{"formula": "h-YMO", "sg": "P6₃cm", "case": "temperature: 300", "xc": "Boltzmann equation in PET-OMat, on a structure that the potential relaxed and DFT didn't", "remark": "without scattering by spins", "orientationally averaged κph at T = 300 K from the BTE with MLIP force constants [W m-1 K-1]": 9.95, "largest principal value of the lattice thermal conductivity tensor at 300 K (machine learning interatomic potential, phonon BTE) [W m-1 K-1]": 12.00, "Boltzmann-transport lattice thermal conductivity κl along the poorest-conducting direction at 300 K from a machine-learned force field [W m-1 K-1]": 8.92, "ratio of largest to smallest principal lattice thermal conductivity at 300 K from the phonon Boltzmann equation with a machine-learnt potential": 1.35, "isotropic average of κl at 300 K in the absence of isotopic disorder (MLFF-based Boltzmann transport calculation) [W m-1 K-1]": 10.00, "phonon thermal conductivity along a at 300 K from the BTE with MLIP force constants [W m-1 K-1]": 8.92}
{"formula": "orthorhombic perovskite calcium hafnium oxide", "case": "temperature: 300", "xc": "Boltzmann equation in PET-MAD, on a structure that the potential relaxed and DFT didn't", "orientationally averaged κph at T = 300 K from the BTE with MLIP force constants [W m-1 K-1]": 5.14, "largest principal value of the lattice thermal conductivity tensor at 300 K (machine learning interatomic potential, phonon BTE) [W m-1 K-1]": 5.98, "Boltzmann-transport lattice thermal conductivity κl along the poorest-conducting direction at 300 K from a machine-learned force field [W m-1 K-1]": 4.22, "ratio of largest to smallest principal lattice thermal conductivity at 300 K from the phonon Boltzmann equation with a machine-learnt potential": 1.42, "isotropic average of κl at 300 K in the absence of isotopic disorder (MLFF-based Boltzmann transport calculation) [W m-1 K-1]": 5.16, "mean relative phonon linewidth at 300 K (BTE, machine-learning potential) [%]": 2.10}